- Nb$_{2}$CSn MAX phase, neutral C$_{\mathrm{i}}$ center, 32-atom cell: PBE electronic density of states near the Fermi level (within about 0.4 eV) 0.506 states/eV per atom
- baddeleyite-type TiO2 [P21/c], (001) surface, 7.4 Å film: r2SCAN EA 4.75 eV [observed: TiO2 (phase not stated): electron affinity = 4 eV]
- monoclinic HfO2 [P21/c], (001) surface, 10.5 Å film: LDA (remark: doubtful: it includes the strain energy of another functional's geometry) surface energy 2.04 J m-2
- hexagonal MnTaSe$_{2}$Te$_{2}$ [P$\bar{6}$m2], Pb$_{\mathrm{Mn}}$ center, 1 in 4: PBE (remark: not the ground state; doubtful) total spin moment m$_{s}$ of the cell 8.897 Bohr magnetons
- Ru2Ni2SnGeSi2 [Pm]: r2SCAN computed energy gap 0.00 eV
- rhombohedral GeCrTe$_{3}$ [R$\bar{3}$], sheet, 1 layer: HSE06 ionisation energy 5.28 eV
- monoclinic NbMo$_{2}$S$_{6}$ [Cm], sheet, 2 layers: PBE+D3(BJ) workfunction 6.05 eV
- monoclinic Ti$_{2}$TaPd$_{3}$Si$_{2}$Ge [Pm]: SevenNet-0 (machine-learned potential) G$_{H}$ 39.27 GPa, Hill Young's modulus E$_{H}$ 109.0 GPa, maximum zone-centre phonon frequency ω$_{max}$ of the modelled cell 372.5 cm^-1, mixing energy relative to Ti$_{2}$TaPd$_{3}$Ge$_{3}$ and Ti$_{2}$TaPd$_{3}$Si$_{3}$ in the Amm2 structure -8.720 meV atom⁻¹, Poisson's ratio (Voigt–Reuss–Hill average) 0.388, polycrystalline longitudinal sound velocity 4.961 km/s
- (010) orthorhombic HfTaNbC$_{3}$ surface [Imm2], 9.0 Å film: r2SCAN mean NN distance 2.168 Å, film thickness (nucleus to nucleus) 6.825 Å, closest atom–atom distance 2.056 Å
- trigonal Ge$_{3}$Si$_{2}$C [P3m1]: PBEsol electronic density of states near the Fermi level (within about 0.4 eV) 0.105 states/eV per atom
- (11$\bar{2}$0) rhombohedral InBP$_{2}$ surface [R3m], 3.6 Å film: LDA ionisation energy 5.57 eV
- Mg2CdZnTeSO2 [Pm]: revTPSS (remark: doubtful: this method may have relaxed the cell to another structure than the given one) V/N 18.1 Å³ per atom